First-principles data

Calculations on HCOOH adsorbed on Ir(111) with optB88-vdW//rev-vdW-DF2 (remark: the same calculation in rev-vdW-DF2 missed its lab check on binding energies) yield a ΔG of adsorption at 200 °C and a pressure of 10 Pa, harmonic adsorbate model of 0.47 eV, a ΔG of adsorption at 300 °C and a pressure of 10 Pa, harmonic adsorbate model of 0.71 eV and a ΔG of adsorption at 400 °C and a pressure of 10 Pa, harmonic adsorbate model of 0.96 eV.

With RPBE + transition-state theory with r²SCAN vibrations, we obtain for IrSi (space group Pnma, no. 62) (0.2 atomic percent excess iridium) (remark: the same calculation in r2SCAN missed its lab check on diffusion in compounds; the perfect crystal would probably distort at 0 K; the crystal distorts easily, so it may depend on the cell; may not be converged with the cell's size; a lower path may exist) an Arrhenius activation energy of the b-axis net-transport diffusion coefficient (not the tracer one) of Ir at 300 °C of 1.07 eV, a log10 D_Ir (cm²/s) at 100 °C, ∥ b, net transport, not tracer of -21.4, a log10 D_Ir (cm²/s) at 300 °C, ∥ b, net transport, not tracer of -16.3 and a log10 D_Ir (cm²/s) at 400 °C, ∥ b, net transport, not tracer of -14.9.

With a collision-limit estimate on ωB97M(2)//PBE0-D3(BJ), we obtain for the gas-phase reaction Nb(NEtMe)5 → Nb(NEtMe)4 + NEtMe (remark: not checked against measurements) an upper-bound log10 k(p→∞) at 200 °C, with k in s⁻¹ of -3.1, an upper-bound log10 k(p→∞) at 300 °C, with k in s⁻¹ of 1.2 and an upper-bound log10 k(p→∞) at 400 °C, with k in s⁻¹ of 4.2.

With DD-PBE0 on HSE06 geometries, we obtain for C on O's site next to interstitial H in HfZrO4 (space group Pc) (polar orthorhombic phase, Hf and Zr in alternate (001) planes, charge 0, spin 1/2, on the O site with 2 Hf and 1 Zr at a mean 2.11 Å, about C1 symmetry) (remark: this charge is never the stable one) a total carbon spin population of 0.65 electrons, a total hydrogen spin population of 0.06 electrons, a total hafnium spin population of 0.07 electrons, a total oxygen spin population of 0.17 electrons and a total zirconium spin population of 0.05 electrons.

Calculations on a freestanding anatase-phase (I41/amd) TiO2 nanosheet with (101) faces and 4 cation layers (biaxial strain ε = -2%, bare surfaces) with PBEsol on r²SCAN+rVV10 geometries (remark: not checked against measurements) yield a surface energy σ (mean of both faces, relative to the equally strained crystal) of 0.57 J/m^2 and an absolute vacuum-level difference between the two surfaces of 0.01 eV.

Calculations on the reaction B2H6 → B2H5* + H* on Si0.5Ge0.5(100)-(2×1) with the dangling bond of each dimer atom saturated by one Cl (1.22 nm² supercell, gas pressure 10 Pa) with transition-state theory on optB88-vdW//r²SCAN+rVV10 (remark: r2SCAN+rVV10 missed its lab check on sticking probabilities; a lower path may exist; one random arrangement of the alloy; with estimated vibrations) yield a log10 of the first-order rate constant for reaction of the adsorbed species, in s⁻¹, at 250 °C of -6.5.

With LAK on r²SCAN geometries, we obtain for an In atom (neighbours O at 2.10, 2.14, 2.14, 2.23, 2.24 and 2.45 Å; nearest metal Ga at 3.09 Å; 2.8 Å from the defect) at interstitial H (charge 0; as H on metal; nearest metals Zn at 1.7 Å, Zn at 1.9 Å, Zn at 2.7 Å, In at 2.8 Å and Zn at 2.8 Å) in amorphous 1:3:2 indium-gallium-zinc oxide (remark: a learned potential made the glass; this form is never the stable one in HSE06) a s-projected atomic spin population (PAW sphere) of -0.001 electrons, a p-projected spin density integrated over the atomic PAW sphere of -0.002 electrons and an atomic d spin population ρd within the PAW radius of 0.000 electrons.

Calculations on nitrogen substituting for oxygen in amorphous indium gallium zinc oxide (In:Ga:Zn = 5:1:3) (fourfold O site in the pristine host, with Zn at 2.06 Å and In at 2.09, 2.12 and 2.46 Å) with HISS (remark: a learned potential made the glass; not checked against measurements, and a related check on crystals missed; one site in one model) yield a transition level ε(+1/-1) measured down from the CBM of 0.88 eV and a transition level ε(+1/-1) measured from the VBM of 2.06 eV.

Calculations on V_O with NH added, near the amorphous Al2O3/amorphous InGaZnO4 interface (1.5 Å into the a-InGaZnO4 from interface 1) with TASK (remark: one site in one model; the glass itself may hold the carrier; the same calculation in HSE06 missed its lab check) yield an E(+2/0) − EV, with EV of amorphous InGaZnO4 of 0.72 eV.

With DFT (r2SCAN), we obtain for one added water molecule (whole or as two hydroxyls) in amorphous In-Ga oxide (In:Ga = 1:1) (at a site beside a void where it rests at charge 0 as two hydroxyls, with O bonded to Ga at 1.86 Å, In at 2.14 Å, and O bonded to Ga at 2.01 Å, In at 2.41 Å, In at 2.60 Å) (remark: a learned potential made the glass; not checked against measurements, and a related check on crystals missed; one site in one model) an energy of the hydroxyl pair with respect to the undissociated molecule of -0.61 eV.

Calculations on a neutral Li atom interacting with a neutral Ga atom in vacuum (ΔE = E_pair − ΣE_atom, lowest electronic state identified) with scalar-relativistic ωB97M-V (remark: not checked against measurements) yield an interatomic potential energy U(r) at r = 0.7 Å of 75.96 eV, an interatomic potential energy U(r) at r = 0.8 Å of 46.79 eV, an interatomic potential energy U(r) at r = 0.9 Å of 30.00 eV, an interatomic potential energy U(r) at r = 1 Å of 19.99 eV, an interatomic potential energy U(r) at r = 1.1 Å of 13.73 eV and an interatomic potential energy U(r) at r = 1.2 Å of 9.601 eV.

With r²SCAN+rVV10, we obtain for AlCl3 adsorbed on bare AlN(10-10) (coverage 1.08 per nm², intact) (remark: at best metastable, as a reacted form is lower in r2SCAN+rVV10) a net QTAIM charge of the adsorbate of -0.08 e and an E_vac(after adsorption) − E_vac(before adsorption) of 0.51 eV.

As measured, YCu (Pm-3m) has a = 3.476 Å (CsCl type, 298 K). With DFT (r2SCAN), we obtain for YCu (space group Pm-3m, no. 221) a lattice parameter a of 3.463 Å.

With PBEsol on r²SCAN geometries, we obtain for W on Ni's site in NiAl (space group Pm-3m) (rich limits set by the pure elements or spontaneous vacancies, ignoring other compounds) (remark: not checked against measurements) a defect formation energy of dissolved W, Ni-rich chemical potentials, bulk W reference of 2.69 eV and a defect formation energy of dissolved W, Al-rich chemical potentials, bulk W reference of 1.57 eV.

Calculations on the reaction [C2H3O2]* + Mo(cht)(CO)3 → [C2H3O2]Mo(cht)(CO)2* + CO (Mo(cht)(CO)3 = tricarbonyl(cycloheptatriene)molybdenum) at a full inhibitor layer of acetic acid (bound by AcOH + NH2* → C2H3O2* + NH3; 4.3 per nm²) on a-Si3N4 with 4.3 NH2/nm² and 4.3 NH/nm² (surface cell area 1.16 nm²) with r²SCAN+rVV10 (remark: not checked against measurements; an unconfirmed saddle; its edge-sharing tetrahedra may be unusually reactive; one patch of a glass that a learned potential made; the slab has a lower form) yield a saddle-point energy relative to the isolated reactants of 0.97 eV and an Ea from the adsorbed state of 1.85 eV.

Calculations on Al(N(CH3)2)2F* on Al-terminated RuAl(100) with detailed balance with unit sticking on optB88-vdW//rev-vdW-DF2 (remark: the same calculation in rev-vdW-DF2 missed its lab check on binding energies) yield a base-10 logarithm of the desorption rate constant in s⁻¹ at 200 °C of -16.0, a base-10 logarithm of the desorption rate constant in s⁻¹ at 300 °C of -9.7 and a base-10 logarithm of the desorption rate constant in s⁻¹ at 400 °C of -5.3.

With r²SCAN on r²SCAN+rVV10 geometries, we obtain for a surface Ru atom (bonded to 2 H, O and 9 Ru; 1.1 Å below the adsorbate-free surface's top heavy atom) beside reacted SiH3(NMe2) (split into C2H7NSi (on Ru) and 2 × H (on Ru)) on O(2×2)/Ru(0001) surface with hcp-site O at 1/4 ML coverage (at a coverage of 0.99/nm²) (remark: other products may be lower) an initial-state Bader charge of Ru (no core hole) of 0.33 e and a final-state Bader charge of Ru, including the core-hole charge of 0.00 e.

Calculations on monoclinic (P21/c) HfO2 with W on 12.5% of the cation sites and compensating vacancies on 6.25% of the cation sites (stress-free, one quasi-random Hf26W4O64 cell) with HSE06 on r²SCAN+rVV10 geometries (remark: not checked against measurements) yield an energy difference from the polar Pca2_1 phase, E − E(Pca2_1) of -67.0 meV per formula unit.

With hybrid DFT (HSE06), we obtain for Al on In's site in bixbyite In2O3 (space group Ia-3) (in its lowest form at each charge) (remark: not checked against measurements) a ΔEf (q = 0) at a hydrostatic volume change ΔV/V0 = -1.5% of -194 meV, a ΔEf (q = 0) at a hydrostatic volume change ΔV/V0 = +1.5% of 183 meV, a change in defect formation energy at -2% biaxial strain in the (001) plane, most favorable orientation, charge state 0 of -260 meV, a change in defect formation energy at +2% biaxial strain in the (001) plane, most favorable orientation, charge state 0 of 252 meV, an E_form(ε = -1%) − E_form(ε = 0), uniaxial σ ∥ [110], q = 0, lowest-energy orientation of -55 meV and an E_form(ε = +1%) − E_form(ε = 0), uniaxial σ ∥ [110], q = 0, lowest-energy orientation of 32 meV.

With r²SCAN on HSE06 geometries, we obtain for B on a lattice site neighboring interstitial Fe in Si (charge +1, spin 2, about Cs symmetry, nucleus: Si with 4 Si at 2.36 to 2.40 Å and 1 Fe at 2.87 Å, 2.87 Å from the atom with the most spin, mean of 2 alike) (remark: the isotropic part lacks core polarization) a ²⁹Si Fermi contact term of -5.83 MHz and a ²⁹Si dipolar hyperfine coupling T (A∥ = a_iso + 2T) of -0.55 MHz.

Calculations on an F atom (bonded to Zn and Ga of the surface) of reacted NF3 (split into FNO (with O from the slab, with no bond to the surface), F (on Ga and Zn) and F (on Ga)) on amorphous InGaZnO4 with 6.9 OH groups/nm² (at a coverage of 0.86/nm²) with PBEsol ΔSCF on r²SCAN+rVV10 geometries (remark: its lab check passed, but had no case like this; one small patch, and a learned potential made the glass; the surface is metastable, as it has a lower form; other products may be lower) yield a F 1s BE (vs. E_vac of the adsorbate-free surface, one-point calibration to experiment) of 689.80 eV.

Calculations on N at the O position neighboring interstitial H in α-quartz SiO2 (space group P3_221, no. 154) (q = +1, point group C1) with RPBE at r²SCAN's lattice yield a H···A distance (A = nearest acceptor faced by the defect H, here O) of 2.334 Å and a N–H bond length at the defect of 1.032 Å.

With B2GP-PLYP-D3(BJ)//ωB97X-D3(BJ), we obtain for the gas-phase ion-pair formation e⁻ + MeCN → CN⁻ + CH3⁺ + e⁻ (parent molecule: acetonitrile) (remark: not checked against measurements) a thermodynamic threshold (T = 0 K) of 11.16 eV.

With PBE0-D3(BJ) on r²SCAN+rVV10 geometries, we obtain for one H2 molecule in a-SiCN:H with 39 at.% H (modeled as Si36N22C28H54) (one cell's permeation bottleneck, inside a 12 Si/5 C/7 N ring, center 1.75 Å from the nearest original glass atom position, tightest contact 1.87 Å from H to H) (remark: not checked against measurements; the glass is a bond-switching model) a bottleneck energy of the easiest permeation path through the glass, relative to the permeant in vacuum of 0.55 eV and a migration barrier from the lowest-energy site to the highest saddle point on the most favorable path through the glass of 0.71 eV.

Calculations on an In atom (bonded to 5 O at 2.09 to 2.30 Å) in amorphous 3:1:1 indium-gallium-zinc oxide (quenched, defect-free, sample ID 4) with DFT (r2SCAN) (remark: such values missed their lab check, which had only other elements; a learned potential made the glass) yield a ¹¹⁵In C_Q of -163 MHz and a quadrupole asymmetry parameter η of 0.85.

Calculations on the gas-phase dissociative ionization e⁻ + SeH(OMe) → Se(OMe)⁺ + H + 2 e⁻ with CCSD(T)//ωB97X-D3(BJ) (remark: not checked against measurements) yield a thermodynamic threshold (T = 0 K) of 11.71 eV.

Calculations on an O atom (bonded to 2 In and 1 Ga; 3.33 Å from the defect) at an O vacancy (charge 0; the missing O was bonded to 2 In and 2 Ga; nearest metals Ga at 1.5 Å, Ga at 1.9 Å, In at 2.4 Å, In at 2.5 Å and Zn at 3.5 Å) in amorphous In-Ga-Zn oxide (In:Ga:Zn = 4:2:3) with HSE06 on r²SCAN geometries (remark: such values missed their lab check; a learned potential made the glass; it may ionize in a larger cell) yield an oxygen-17 quadrupolar coupling C_Q of 5.47 MHz.

Calculations on the gas-phase dissociation OsO2F2 → OsO2F + F with B2GP-PLYP-D3(BJ)//ωB97X-D3(BJ) (remark: not checked against measurements) yield a 0 K bond dissociation energy of 3.39 eV.

Calculations on a Zn-site vacancy in ZnO (total magnetic moment 2 μB for q = 0 and 1 μB for q = -1) with DD-r²SCAN (remark: the carrier changes its orbital on the way; such barriers missed their lab check, and real ones can be far lower) yield a Marcus-theory energy barrier to electron capture, initial charge 0 of 0.46 eV and a ΔEb for h⁺ capture (Marcus), initial charge state -1 of 0.05 eV.

Calculations on an Al-site vacancy in alpha-Al2O3 (charge -2, spin 1/2, about C1 symmetry, nucleus: Al with 6 O at 1.91 to 1.93 Å, part of the defect, 3.76 Å from the atom with the most spin) with DD-PBE0 on HSE06 geometries (remark: the isotropic part lacks core polarization) yield a ²⁷Al isotropic hyperfine coupling constant of -0.31 MHz and a ²⁷Al dipolar hyperfine coupling b (A∥ = a_iso + 2b) of 0.36 MHz.

Calculations on gaseous Mo(CO)2(PMe3)⁺ (doublet, cation of: dicarbonyl(trimethylphosphine)molybdenum) with ωB97X-D3(BJ) yield a ZPE of 3.597 eV.

Calculations on an isolated pair of neutral In and Tl atoms (lowest electronic state found, classical scattering by the repulsive part of the potential, Tl striking In at rest, by laboratory energy) with scalar-relativistic r²SCAN (remark: not checked against measurements) yield a Sn at 278 eV of 752 eV Å², a Sn at 834 eV of 1490 eV Å², a Sn at 2780 eV of 2860 eV Å² and a Sn at 8340 eV of 4820 eV Å².